## cubic Hg3TeO6 [Ia-3]
r²SCAN results
calculated bandgap energy: 1.62 eV